Relaxed structures from a DFT study of S on P's site at the P core of the Lomer edge dislocation in GaP (F-43m)

They can include metastable forms and reference structures, such as a clean host or a free molecule. Learned potentials proposed many of the starting structures, and made any amorphous part.

The defect in the dipole's cell (Ga280P279S, net moment 1 μB), relaxed in r2SCAN:
560
Lattice="19.1433 -19.3605 -1.9294 19.1434 19.3605 1.9258 0 0 15.4207" pbc="T T T"
Ga 19.194 -17.298 -0.005
P 17.391 -15.863 -0.004
P 21.203 -15.916 -0.003
Ga 19.662 -11.771 -0.003
Ga 23.498 -11.801 -0.003
Ga 15.914 -11.673 -0.002
Ga 12.147 -11.519 0
P 21.597 -10.386 -0.003
P 25.494 -10.45 -0.002
P 10.208 -10.266 0
P 14.077 -10.27 -0.002
P 17.824 -10.338 -0.002
Ga 8.296 -6.422 -0.001
Ga 12.117 -6.422 -0.001
Ga 15.867 -6.318 -0.002
Ga 19.586 -6.226 -0.004
Ga 23.446 -6.204 -0.001
Ga 27.378 -6.112 0.001
Ga 31.325 -6.115 0.001
P 10.206 -5.166 -0.001
P 6.461 -5.031 -0.001
P 13.952 -5.031 -0.002
P 17.65 -4.846 -0.003
P 21.459 -4.831 -0.004
P 25.349 -4.76 0.002
P 33.359 -4.775 -0.006
P 29.35 -4.636 0.007
Ga 8.996 -1.194 -0.001
Ga 11.416 -1.194 -0.001
Ga 5.33 -0.794 0
Ga 15.08 -0.794 -0.002
Ga 1.48 -0.717 0
Ga 18.931 -0.717 -0.002
Ga 22.812 -0.671 0
Ga 35.884 -0.671 0
Ga 26.76 -0.577 0.002
Ga 31.937 -0.578 0.005
P 18.848 -18.644 1.926
Ga 21.408 -14.55 1.926
Ga 17.597 -14.505 1.926
P 23.414 -13.197 1.925
P 19.554 -13.137 1.926
P 15.846 -12.995 1.926
Ga 10.207 -8.974 1.927
Ga 14.066 -8.977 1.926
Ga 17.823 -9 1.926
Ga 21.598 -8.997 1.925
Ga 25.485 -9.018 1.925
Ga 29.351 -9.025 1.926
P 8.274 -7.713 1.927
P 12.14 -7.713 1.926
P 15.944 -7.633 1.926
P 19.687 -7.592 1.925
P 23.529 -7.609 1.925
P 27.417 -7.554 1.926
Ga 10.206 -3.887 1.927
Ga 6.58 -3.724 1.926
Ga 13.833 -3.724 1.926
Ga 17.452 -3.49 1.925
Ga 21.265 -3.46 1.922
Ga 25.207 -3.36 1.929
Ga 33.502 -3.382 1.92
Ga 29.364 -3.199 1.941
P 8.451 -2.433 1.926
P 11.961 -2.433 1.926
P 4.926 -2.132 1.928
P 15.486 -2.131 1.927
P 19.266 -2.067 1.927
P 23.114 -2.033 1.927
P 35.583 -2.036 1.927
P 31.591 -1.931 1.932
Ga 7.866 1.832 1.926
Ga 12.545 1.832 1.926
Ga 3.901 2.013 1.926
Ga 16.51 2.013 1.924
Ga 20.359 2.061 1.921
Ga 24.131 2.123 1.916
Ga 34.557 2.124 1.925
Ga 27.662 2.582 1.91
Ga 31.054 2.553 1.937
P 10.206 2.988 1.926
P 6 3.333 1.926
P 14.411 3.332 1.926
P 18.352 3.443 1.925
P 22.161 3.497 1.923
P 25.722 3.773 1.924
P 32.977 3.785 1.91
Ga 8.27 7.422 1.927
Ga 12.143 7.421 1.926
Ga 16.06 7.557 1.926
Ga 19.896 7.587 1.925
Ga 23.645 7.687 1.924
Ga 27.412 7.842 1.926
P 10.207 8.89 1.927
P 14.063 8.909 1.926
P 17.962 8.971 1.926
P 21.734 9.02 1.925
P 25.481 9.089 1.926
Ga 23.69 13.042 1.924
Ga 16.117 13.147 1.924
Ga 19.972 13.133 1.924
P 18.098 14.527 1.924
P 21.906 14.513 1.925
P 27.119 -1.891 1.95
P 29.364 4.068 1.955
Ga 19.194 -17.298 3.857
P 17.391 -15.863 3.855
P 21.203 -15.916 3.855
Ga 19.662 -11.771 3.854
Ga 23.497 -11.801 3.853
Ga 15.914 -11.673 3.855
Ga 12.147 -11.519 3.853
P 21.597 -10.386 3.853
P 25.494 -10.45 3.853
P 10.208 -10.266 3.854
P 14.077 -10.27 3.854
P 17.824 -10.338 3.854
Ga 8.296 -6.422 3.855
Ga 12.117 -6.422 3.854
Ga 15.866 -6.318 3.854
Ga 19.585 -6.225 3.854
Ga 23.444 -6.205 3.853
Ga 27.375 -6.115 3.853
Ga 31.33 -6.119 3.853
P 10.206 -5.166 3.854
P 6.462 -5.031 3.855
P 13.951 -5.031 3.854
P 17.649 -4.845 3.854
P 21.458 -4.829 3.853
P 25.346 -4.764 3.853
P 33.36 -4.773 3.853
P 29.352 -4.647 3.853
Ga 8.997 -1.197 3.854
Ga 11.414 -1.197 3.855
Ga 5.343 -0.796 3.855
Ga 15.067 -0.795 3.854
Ga 1.512 -0.72 3.855
Ga 18.897 -0.72 3.854
Ga 22.722 -0.684 3.853
Ga 35.965 -0.678 3.852
Ga 32.077 -0.597 3.853
Ga 26.562 -0.54 3.853
P 7.437 0.515 3.855
P 12.974 0.515 3.854
P 3.547 0.667 3.856
P 16.863 0.667 3.854
P 20.704 0.717 3.854
P 24.503 0.786 3.853
P 34.168 0.777 3.852
S 27.978 1.291 3.853
P 30.79 1.286 3.853
Ga 10.206 4.455 3.854
Ga 6.158 4.717 3.855
Ga 14.255 4.716 3.854
Ga 18.148 4.809 3.854
Ga 21.959 4.855 3.854
Ga 25.647 5.094 3.853
Ga 33.057 5.086 3.852
Ga 29.353 5.355 3.853
P 8.25 5.976 3.855
P 12.163 5.975 3.854
P 16.142 6.162 3.854
P 20.003 6.221 3.854
P 23.71 6.364 3.853
P 27.418 6.558 3.853
P 31.288 6.558 3.852
Ga 14.074 10.34 3.854
Ga 17.961 10.36 3.854
Ga 21.735 10.359 3.853
Ga 25.491 10.384 3.853
P 16.031 11.746 3.853
P 23.613 11.727 3.853
P 12.142 11.804 3.855
P 19.87 11.765 3.853
Ga 18.29 15.901 3.851
Ga 22.103 15.87 3.853
P 20.289 17.292 3.854
P 18.801 -18.648 5.781
Ga 21.407 -14.55 5.783
Ga 17.596 -14.506 5.783
P 23.414 -13.197 5.782
P 19.554 -13.137 5.783
P 15.851 -12.99 5.788
Ga 10.207 -8.974 5.781
Ga 14.066 -8.977 5.782
Ga 17.823 -9 5.782
Ga 21.598 -8.997 5.781
Ga 25.485 -9.018 5.781
Ga 29.351 -9.025 5.78
P 8.274 -7.713 5.782
P 12.14 -7.713 5.782
P 15.944 -7.633 5.782
P 19.687 -7.592 5.782
P 23.528 -7.609 5.781
P 27.417 -7.554 5.78
Ga 10.206 -3.887 5.783
Ga 6.58 -3.724 5.783
Ga 13.832 -3.724 5.783
Ga 17.451 -3.49 5.783
Ga 21.265 -3.459 5.784
Ga 25.207 -3.36 5.776
Ga 33.503 -3.381 5.785
Ga 29.364 -3.199 5.764
P 8.451 -2.433 5.783
P 11.961 -2.434 5.783
P 4.926 -2.132 5.783
P 15.486 -2.132 5.781
P 19.266 -2.067 5.781
P 23.114 -2.033 5.779
P 35.583 -2.036 5.778
P 27.119 -1.89 5.755
P 31.591 -1.931 5.773
Ga 7.866 1.832 5.783
Ga 12.545 1.832 5.783
Ga 3.901 2.013 5.785
Ga 16.51 2.013 5.783
Ga 20.359 2.061 5.786
Ga 24.131 2.123 5.791
Ga 34.557 2.124 5.779
Ga 27.662 2.582 5.795
Ga 31.055 2.553 5.768
P 10.206 2.988 5.783
P 6 3.333 5.783
P 14.412 3.332 5.783
P 18.352 3.443 5.783
P 22.161 3.497 5.784
P 25.722 3.772 5.782
P 32.977 3.785 5.795
P 29.364 4.069 5.75
Ga 8.27 7.421 5.783
Ga 12.144 7.421 5.782
Ga 16.06 7.557 5.782
Ga 19.896 7.588 5.782
Ga 23.645 7.687 5.782
Ga 27.412 7.843 5.78
P 10.207 8.89 5.782
P 14.063 8.909 5.782
P 17.962 8.971 5.782
P 21.735 9.02 5.781
P 25.481 9.09 5.78
Ga 23.69 13.042 5.781
Ga 16.117 13.148 5.782
Ga 19.972 13.133 5.782
P 18.099 14.529 5.782
P 21.907 14.514 5.781
Ga 19.177 -17.302 7.709
P 17.372 -15.869 7.708
P 21.191 -15.92 7.709
Ga 19.661 -11.771 7.71
Ga 23.497 -11.801 7.709
Ga 15.914 -11.67 7.714
Ga 12.141 -11.525 7.704
P 21.596 -10.386 7.709
P 25.494 -10.45 7.708
P 10.206 -10.267 7.708
P 14.072 -10.274 7.707
P 17.824 -10.337 7.712
Ga 8.296 -6.423 7.711
Ga 12.116 -6.423 7.71
Ga 15.866 -6.319 7.711
Ga 19.586 -6.225 7.71
Ga 23.446 -6.203 7.707
Ga 27.378 -6.112 7.704
Ga 31.325 -6.115 7.704
P 10.206 -5.167 7.71
P 6.462 -5.032 7.711
P 13.951 -5.031 7.71
P 17.649 -4.847 7.71
P 21.459 -4.83 7.711
P 25.349 -4.76 7.704
P 33.359 -4.775 7.711
P 29.35 -4.636 7.698
Ga 8.996 -1.194 7.71
Ga 11.416 -1.194 7.71
Ga 5.33 -0.794 7.711
Ga 15.08 -0.794 7.709
Ga 1.48 -0.717 7.71
Ga 18.931 -0.717 7.709
Ga 22.812 -0.671 7.707
Ga 35.884 -0.671 7.704
Ga 26.76 -0.577 7.704
Ga 31.937 -0.578 7.7
P 7.429 0.514 7.71
P 12.982 0.514 7.71
P 3.528 0.665 7.711
P 16.883 0.665 7.709
P 20.753 0.713 7.709
P 24.638 0.786 7.709
P 34.06 0.786 7.703
P 28.236 1.277 7.69
P 30.478 1.287 7.699
Ga 10.206 4.455 7.711
Ga 6.157 4.717 7.711
Ga 14.255 4.716 7.71
Ga 18.149 4.809 7.711
Ga 21.96 4.854 7.713
Ga 25.646 5.091 7.713
Ga 33.062 5.098 7.716
Ga 29.35 5.331 7.682
P 8.249 5.976 7.711
P 12.163 5.975 7.71
P 16.143 6.161 7.71
P 20.004 6.221 7.711
P 23.711 6.363 7.71
P 27.422 6.55 7.7
P 31.279 6.55 7.701
Ga 14.074 10.34 7.71
Ga 17.961 10.36 7.71
Ga 21.736 10.359 7.71
Ga 25.492 10.383 7.709
P 16.032 11.746 7.71
P 23.614 11.727 7.709
P 12.142 11.804 7.709
P 19.871 11.765 7.71
Ga 18.29 15.901 7.712
Ga 22.104 15.87 7.71
P 20.289 17.292 7.708
P 18.795 -18.649 9.636
Ga 21.402 -14.552 9.636
Ga 17.589 -14.51 9.636
P 23.41 -13.199 9.636
P 19.548 -13.14 9.636
P 15.838 -13.001 9.637
Ga 10.206 -8.977 9.637
Ga 14.062 -8.982 9.637
Ga 17.825 -8.997 9.637
Ga 21.599 -8.995 9.636
Ga 25.486 -9.016 9.635
Ga 29.35 -9.024 9.635
P 8.274 -7.714 9.638
P 12.138 -7.714 9.637
P 15.941 -7.636 9.637
P 19.689 -7.591 9.637
P 23.53 -7.607 9.635
P 27.418 -7.551 9.633
Ga 10.206 -3.886 9.637
Ga 6.578 -3.722 9.638
Ga 13.834 -3.722 9.637
Ga 17.457 -3.488 9.637
Ga 21.277 -3.453 9.636
Ga 25.217 -3.367 9.635
Ga 33.487 -3.372 9.635
Ga 29.356 -3.215 9.633
P 8.451 -2.432 9.637
P 11.961 -2.433 9.638
P 4.922 -2.132 9.638
P 15.49 -2.132 9.637
P 19.275 -2.067 9.636
P 23.134 -2.032 9.635
P 35.566 -2.033 9.634
P 27.146 -1.923 9.633
P 31.558 -1.925 9.632
Ga 7.861 1.831 9.638
Ga 12.55 1.831 9.637
Ga 3.892 2.012 9.639
Ga 16.52 2.012 9.637
Ga 20.378 2.058 9.637
Ga 24.164 2.117 9.638
Ga 34.535 2.116 9.633
Ga 27.702 2.566 9.626
Ga 31.002 2.565 9.63
P 10.206 2.987 9.638
P 5.994 3.332 9.638
P 14.418 3.331 9.637
P 18.364 3.44 9.637
P 22.183 3.49 9.637
P 25.756 3.761 9.634
P 32.946 3.764 9.635
P 29.352 4.111 9.629
Ga 8.27 7.422 9.638
Ga 12.144 7.421 9.638
Ga 16.06 7.557 9.638
Ga 19.897 7.588 9.638
Ga 23.647 7.685 9.639
Ga 27.416 7.836 9.63
P 10.207 8.89 9.637
P 14.063 8.909 9.638
P 17.963 8.971 9.638
P 21.736 9.019 9.638
P 25.485 9.085 9.634
Ga 23.691 13.041 9.638
Ga 16.117 13.148 9.64
Ga 19.972 13.133 9.638
P 18.098 14.528 9.639
P 21.907 14.513 9.638
Ga 19.177 -17.302 11.564
P 17.372 -15.869 11.564
P 21.192 -15.92 11.563
Ga 19.662 -11.771 11.562
Ga 23.498 -11.8 11.563
Ga 15.914 -11.671 11.56
Ga 12.141 -11.525 11.57
P 21.597 -10.385 11.563
P 25.495 -10.448 11.563
P 10.206 -10.267 11.566
P 14.072 -10.275 11.566
P 17.824 -10.338 11.562
Ga 8.296 -6.423 11.565
Ga 12.117 -6.422 11.564
Ga 15.867 -6.318 11.563
Ga 19.589 -6.222 11.564
Ga 23.447 -6.204 11.563
Ga 27.379 -6.117 11.563
Ga 31.324 -6.118 11.563
P 10.206 -5.166 11.565
P 6.461 -5.031 11.565
P 13.951 -5.031 11.565
P 17.651 -4.845 11.564
P 21.463 -4.827 11.564
P 25.351 -4.765 11.563
P 33.352 -4.769 11.563
P 29.351 -4.646 11.563
Ga 8.995 -1.193 11.565
Ga 11.416 -1.194 11.565
Ga 5.328 -0.794 11.566
Ga 15.083 -0.794 11.564
Ga 1.475 -0.717 11.566
Ga 18.936 -0.717 11.564
Ga 22.821 -0.67 11.564
Ga 35.878 -0.671 11.562
Ga 26.776 -0.575 11.563
Ga 31.927 -0.576 11.563
P 7.428 0.514 11.565
P 12.983 0.514 11.565
P 3.525 0.664 11.566
P 16.886 0.665 11.564
P 20.76 0.711 11.564
P 24.648 0.783 11.564
P 34.052 0.784 11.562
P 28.232 1.29 11.563
P 30.472 1.29 11.563
Ga 10.206 4.454 11.565
Ga 6.155 4.716 11.565
Ga 14.258 4.715 11.565
Ga 18.154 4.807 11.564
Ga 21.968 4.85 11.564
Ga 25.659 5.082 11.563
Ga 33.044 5.083 11.563
Ga 29.351 5.354 11.563
P 8.248 5.975 11.565
P 12.164 5.975 11.565
P 16.146 6.16 11.565
P 20.01 6.218 11.564
P 23.721 6.357 11.563
P 27.419 6.559 11.563
P 31.283 6.56 11.563
Ga 14.072 10.342 11.564
Ga 17.961 10.36 11.566
Ga 21.735 10.359 11.565
Ga 25.495 10.378 11.564
P 16.031 11.746 11.567
P 23.616 11.723 11.564
P 12.14 11.807 11.563
P 19.871 11.765 11.565
Ga 18.28 15.906 11.564
Ga 22.098 15.872 11.564
P 20.28 17.293 11.564
P 18.801 -18.648 13.492
Ga 21.407 -14.55 13.489
Ga 17.596 -14.506 13.489
P 23.414 -13.197 13.49
P 19.554 -13.137 13.49
P 15.851 -12.99 13.486
Ga 10.207 -8.974 13.493
Ga 14.066 -8.977 13.491
Ga 17.823 -9.001 13.49
Ga 21.599 -8.996 13.491
Ga 25.486 -9.017 13.491
Ga 29.35 -9.024 13.491
P 8.274 -7.713 13.493
P 12.14 -7.713 13.492
P 15.944 -7.633 13.491
P 19.687 -7.593 13.49
P 23.53 -7.607 13.491
P 27.418 -7.551 13.493
Ga 10.206 -3.886 13.492
Ga 6.578 -3.722 13.492
Ga 13.834 -3.722 13.492
Ga 17.457 -3.488 13.491
Ga 21.277 -3.453 13.491
Ga 25.217 -3.368 13.492
Ga 33.487 -3.372 13.491
Ga 29.356 -3.215 13.493
P 8.451 -2.433 13.492
P 11.961 -2.433 13.492
P 4.922 -2.132 13.493
P 15.49 -2.132 13.492
P 19.275 -2.067 13.492
P 23.134 -2.032 13.492
P 35.566 -2.033 13.491
P 27.146 -1.923 13.493
P 31.558 -1.925 13.493
Ga 7.861 1.831 13.492
Ga 12.55 1.831 13.492
Ga 3.892 2.012 13.493
Ga 16.52 2.012 13.491
Ga 20.378 2.058 13.49
Ga 24.164 2.117 13.489
Ga 34.535 2.116 13.491
Ga 27.702 2.566 13.5
Ga 31.002 2.565 13.496
P 10.206 2.987 13.492
P 5.994 3.332 13.492
P 14.418 3.331 13.492
P 18.364 3.44 13.492
P 22.183 3.49 13.491
P 25.756 3.761 13.492
P 32.946 3.764 13.491
P 29.352 4.111 13.497
Ga 8.27 7.423 13.492
Ga 12.143 7.422 13.492
Ga 16.059 7.558 13.491
Ga 19.898 7.587 13.49
Ga 23.647 7.685 13.489
Ga 27.416 7.835 13.496
P 10.206 8.892 13.492
P 14.062 8.91 13.492
P 17.963 8.969 13.491
P 21.736 9.018 13.49
P 25.485 9.085 13.493
Ga 23.69 13.042 13.49
Ga 19.969 13.136 13.492
Ga 16.112 13.152 13.492
P 18.094 14.532 13.492
P 21.905 14.514 13.491
P 7.429 0.514 15.42
P 12.982 0.514 15.42
P 3.528 0.665 15.421
P 16.883 0.665 15.419
P 20.753 0.713 15.419
P 24.638 0.786 15.419
P 34.06 0.786 15.421
P 28.236 1.277 15.436
P 30.478 1.286 15.427
Ga 10.206 4.455 15.419
Ga 6.157 4.717 15.419
Ga 14.255 4.716 15.419
Ga 18.149 4.809 15.417
Ga 21.96 4.854 15.415
Ga 25.646 5.091 15.413
Ga 33.061 5.097 15.409
Ga 29.35 5.33 15.445
P 8.25 5.976 15.419
P 12.163 5.975 15.419
P 16.142 6.161 15.419
P 20.004 6.221 15.418
P 23.711 6.363 15.417
P 27.422 6.55 15.426
P 31.279 6.55 15.425
Ga 14.072 10.341 15.42
Ga 17.961 10.359 15.418
Ga 21.735 10.358 15.417
Ga 25.492 10.383 15.418
P 16.031 11.746 15.418
P 23.614 11.726 15.418
P 12.14 11.807 15.422
P 19.87 11.765 15.418
Ga 18.28 15.906 15.42
Ga 22.098 15.872 15.419
P 20.28 17.293 15.419
